Calculated properties

Q: What does DFT-HSE06 give for Al$_{2}$YbSi$_{2}$O$_{8}$ (P$\bar{3}$c1)?
A: The computed band gap is 2.34 eV.